{"compound": "amorphous ternary oxide containing gallium and zinc in a mole ratio of 1 to 5", "system": "O atom (bonded to 1 Ga and 3 Zn; 2.44 Å from the defect) at an O vacancy holding one H (charge -1; as H on metal; the missing O was bonded to 5 Zn; nearest metals Zn at 2.0 Å, Zn at 2.0 Å, Zn at 2.2 Å, Zn at 2.4 Å and Zn at 2.5 Å)", "method": "DFT-r2SCAN", "remark": "such values missed their lab check; a learned potential made the glass; it may ionize in a larger cell; metals trap two of the electrons, and in HSE06 such forms are almost never as stable as charge +1", "¹⁷O C_Q [MHz]": -3.35, "EFG tensor asymmetry": 0.15}
{"compound": "low-density amorphous InGaZnO4 (4.75 g/cm³)", "system": "O atom (bonded to 2 In, 1 Ga and 1 Zn; 3.27 Å from the defect) at an O vacancy (charge 0; the missing O was bonded to 2 In and 1 Ga; nearest metals In at 1.5 Å, Ga at 1.7 Å, Zn at 2.5 Å, In at 2.7 Å and Ga at 3.0 Å)", "method": "DFT-r2SCAN", "remark": "such values missed their lab check; a learned potential made the glass; includes a lasting rearrangement of the glass", "¹⁷O C_Q [MHz]": 4.25, "EFG tensor asymmetry": 0.46}
{"compound": "amorphous ternary oxide containing indium and zinc in a mole ratio of 2 to 1", "system": "O atom (bonded to 3 In and 1 Zn at 2.11 to 2.22 Å), defect-free, quenched sample 7", "method": "HSE06 on r²SCAN geometries", "remark": "such values missed their lab check; a learned potential made the glass", "¹⁷O C_Q [MHz]": 3.08}
{"compound": "amorphous ternary oxide containing indium and zinc in a mole ratio of 5 to 1", "system": "O atom (bonded to 4 In; 3.22 Å from the defect) at an O vacancy holding two H (charge +2; as one H on metal and a hydroxyl; the missing O was bonded to 2 In and 1 Zn; nearest metals Zn at 1.8 Å, In at 2.2 Å, In at 2.5 Å, In at 3.4 Å and In at 3.4 Å)", "method": "DFT-r2SCAN", "remark": "such values missed their lab check; a learned potential made the glass", "¹⁷O C_Q [MHz]": 1.66, "EFG tensor asymmetry": 0.67}
{"compound": "amorphous mixed oxide of indium, gallium and zinc in the atomic proportions 2:3:1", "system": "O atom (bonded to 2 Ga and 2 Zn at 1.91 to 2.13 Å), defect-free, quenched sample 8", "method": "DFT-r2SCAN", "remark": "such values missed their lab check; a learned potential made the glass", "¹⁷O C_Q [MHz]": 3.63, "EFG tensor asymmetry": 0.79}
{"compound": "amorphous ternary oxide containing gallium and zinc in a mole ratio of 2 to 1", "system": "O atom (bonded to 2 Ga and 1 Zn at 1.87 to 2.02 Å) (the higher in coupling of 2 such), defect-free, quenched sample 8", "method": "DFT-r2SCAN", "remark": "such values missed their lab check; a learned potential made the glass", "¹⁷O C_Q [MHz]": 6.23, "EFG tensor asymmetry": 0.83}
{"compound": "amorphous In-Ga-Zn oxide (In:Ga:Zn = 1:4:1)", "system": "O atom (bonded to 2 In and 1 Ga; 2.69 Å from the defect) at interstitial H (charge -1; as H on metal; nearest metals In at 1.8 Å, In at 3.0 Å, Ga at 3.1 Å, Ga at 3.2 Å and Ga at 3.2 Å)", "method": "LAK on r²SCAN geometries", "remark": "such values missed their lab check; a learned potential made the glass; usually not the lowest form at this charge; includes a lasting rearrangement of the glass", "¹⁷O C_Q [MHz]": 4.88}
{"compound": "amorphous ternary oxide containing gallium and zinc in a mole ratio of 1 to 1", "system": "O atom (bonded to 2 Ga and 1 Zn; 3.79 Å from the defect) at an O vacancy (charge +2; the missing O was bonded to 2 Ga and 1 Zn; nearest metals Ga at 2.0 Å, Ga at 2.4 Å, Zn at 2.7 Å, Ga at 3.5 Å and Ga at 3.7 Å)", "method": "HSE06 on r²SCAN geometries", "remark": "such values missed their lab check; a learned potential made the glass", "¹⁷O C_Q [MHz]": 6.86}